gas-phase ion-pair dissociation e⁻ + SiFBrI → SiFI⁺ + Br⁻ + e⁻; CCSD(T)//ωB97X-D3(BJ) (remark: not checked against measurements); thermochemical threshold energy at 0 K 8.25 eV